DFT results

1. ScRhNiZn (#216), substitutional Pd on the Ni site, 1-in-8 replacement: rev-vdW-DF2 (remark: doubtful: it includes the strain energy of another functional's geometry) energy of substitution -0.72 eV